Calculated properties

At the hybrid DFT (HSE06) level, HfO2:Y,W (12.5 and 6.25 cat%, respectively) in the monoclinic P21/c phase (zero stress, one Hf26Y4W2O64 special quasirandom structure (SQS)) (remark: not checked against measurements) shows an average high-frequency dielectric constant ε∞ of 4.31.

At the collision-limit rate theory on CCSD(T)//ωB97X-D3(BJ) level, the gas-phase ligand exchange GaH2(C2H5) + AlH3 → GaH3 + AlH2(C2H5) (remark: not checked against measurements; no saddle was found, and the real rate may be far lower; the pair may be trapped as a complex) shows a log10 of an upper limit on the rate constant (cm³ molecule⁻¹ s⁻¹) at 100 °C in the high-pressure limit of -9.5, a log10 of an upper limit on the rate constant (cm³ molecule⁻¹ s⁻¹) at 200 °C in the high-pressure limit of -9.5, a log10 of an upper limit on the rate constant (cm³ molecule⁻¹ s⁻¹) at 300 °C in the high-pressure limit of -9.4 and a log10 of an upper limit on the rate constant (cm³ molecule⁻¹ s⁻¹) at 400 °C in the high-pressure limit of -9.4.

At the DFT (r2SCAN) level, Ta at the Σ5 (310)[001] symmetric tilt grain boundary in fcc Ir (solute coverage of 1.07 nm⁻²) (remark: this method missed its lab check) shows a segregation energy at the most stable site, relative to the most stable site in bulk Ir (negative = bound) of -0.35 eV.

According to PBEsol ΔSCF on r²SCAN+rVV10 geometries, a Xe atom (no bond to the surface) of reacted XeF2 (split into Xe (with no bond to the surface), F (on Ga) and F (on As)) on pristine In0.5Ga0.5As(110) (θ = 0.69 nm⁻²) (remark: not checked against measurements; the alloy is an ordered stand-in; other products may be lower) has an EB(Xe 3d5/2) − EB(Xe 3d5/2 of Xe bonded to 2 F in gas-phase XeF2) of -4.40 eV.